Within r²SCAN, Sc8CoGa3 (space group P63mc, no. 186) is found to have a magnetic moment per atom of 0.00 μB/atom.
Rb3Cu2ZnF9 (space group P-3m1, no. 164) was studied in r²SCAN, where its magnetic moment per atom equals 0.13 μB/atom.
Within r²SCAN, Hf3Fe4Al (space group P4/mmm, no. 123) is found to have a magnetic moment per atom of 0.00 μB/atom.
Sr2NiF6 (space group P42/mnm) was studied in r2SCAN+U, where its magnetic moment per atom equals 0.22 μB/atom.